First-principles data

At the HSE06 level, the S$_{\mathrm{Si}}$–V$_{\mathrm{Si}}$ center in diamond cubic Si (Fd$\bar{3}$m) (charge -1, spin 1/2, about Cs symmetry, nucleus: S with 3 Si at 2.31 Å, part of the defect, 3.76 Å from the atom with the most spin) (remark: sensitive to the k-mesh; rough, as it's sensitive to the k-mesh; the isotropic part lacks core polarization) shows a principal ³³S hyperfine value (smallest in size) of -0.69 MHz, a principal ³³S hyperfine value (middle in size) of -1.20 MHz and a principal ³³S hyperfine value (largest in size) of -1.50 MHz.
According to HSE06, S on O's site in InGaZnO4 (P2/m) (Ga and Zn ordered in rows, charge +1, spin 1/2, on the O site with 2 Ga and 2 Zn at a mean 2.03 Å, about Cs symmetry, nucleus: S with 2 Ga at 2.25 Å and 2 Zn at 2.27 to 2.46 Å, part of the defect and with the most spin) (remark: this charge is never the stable one; the isotropic part lacks core polarization) has a principal ³³S hyperfine value (smallest in size) of -31.3 MHz, a principal ³³S hyperfine value (middle in size) of -31.8 MHz and a principal ³³S hyperfine value (largest in size) of 157 MHz.